DFT results

Crystal & Case & Theory & Remark & Ligand uptake energy (negative = exothermic) [eV] \\
\hline
MgCl$_2$(10$\bar{1}$4) surface & reaction Mg(CH3COO)* + Cl* + CH3COOH(g) → Mg(CH3COO)2* + HCl(g) at a top Mg atom (originally bonded to 5 Cl), 1.56 nm² cell & rev-vdW-DF2//r²SCAN+rVV10 & not checked against measurements & -0.13 \\
CuCl$_2$(001) surface & reaction Cu(acnac)* + Cl* + Hacnac(g) → Cu(acnac)2* + HCl(g) (acnac = 4-iminopent-2-en-2-olate) at a top Cu atom (originally bonded to 4 Cl), 1.67 nm² cell & rev-vdW-DF2//r²SCAN+rVV10 & not checked against measurements; a lower magnetic state may exist; a state is an ion pair, not a neutral adsorbed molecule; a state may be metastable; an electron also moves, which the equation doesn't show; its electronic state is in doubt & -0.07 \\
α-AlF$_3$(01$\bar{1}$2), six-coordinated site & reaction AlH2* + F* + SiH4(g) → AlH3* + SiH3F(g) at a top Al atom (originally bonded to 6 F), 1.92 nm² cell & ωB97M-V//r²SCAN+rVV10 & not checked against measurements & 1.13 \\
SnF4(001) & reaction Sn(NMe2)2* + F* + Ga(NMe2)3(g) → Sn(NMe2)3* + GaF(NMe2)2(g) at a top Sn atom (originally bonded to 6 F), 1.65 nm² cell & HSE06-D3(BJ)//r²SCAN+rVV10 & not checked against measurements; a state may be metastable & 0.27 \\
β-ZrF$_4$(100) plus one ZrF$_4$ formula unit & reaction Zr(OH)2* + F* + H2O(g) → Zr(OH)3* + HF(g) at the added Zr atom (originally bonded to 6 F), 1.54 nm² cell & r²SCAN+rVV10 & not checked against measurements & 0.28 \\
fluorinated monoclinic ZrO2(-111), with 18.0 F per nm² & reaction Zr(acac)3* + F* + Sn(acac)2(g) → Zr(acac)4* + SnF(acac)(g) at a top Zr atom (originally bonded to 6 F; already out on the surface, 6.4 Å from its lattice site), in a rebuilt form of the surface, 1.33 nm² cell & RPBE//r²SCAN+rVV10 & not checked against measurements; a state may be metastable; crowded by its periodic images; the surface has many rebuilt forms, and lower ones may exist; the surface is metastable, as it has a lower form & 1.58 \\
InF$_3$(01$\bar{1}$2) surface & reaction In* + PEt3(g) → In(PEt3)* at a top In atom (originally bonded to 6 F), 1.17 nm² cell & RPBE//r²SCAN+rVV10 & not checked against measurements & -0.35 \\
amorphous HfOF$_2$ model & reaction Hf* + F* + Ga(NMe2)3(g) → Hf(NMe2)* + GaF(NMe2)2(g) at a top Hf atom (originally bonded to 6 F), 1.39 nm² cell & r²SCAN+rVV10 & not checked against measurements; one site of one small amorphous model & 0.03 \\